Computed values

OH-terminated α-cristobalite SiO2(101) with 4.9 single Si-OH groups per nm², band of the antisymmetric Hf-Cl stretch of Cl bonded to Hf (one mode per cell) at the reacting site after the step Y-O-H* + HfCl4 → Y-O-HfCl3* + HCl (earlier: YCp3 binds at O-H and loses Cp as CpH, then H2O replaces the grafted group's Cp with OH, releasing CpH (twice)), 1.6 nm² cell / rev-vdW-DF2 (remark: one OH had gained or lost an atom beforehand, which the equation doesn't show; the product may have lower forms) / average length of the bonds undergoing the stretching vibration 2.373 Å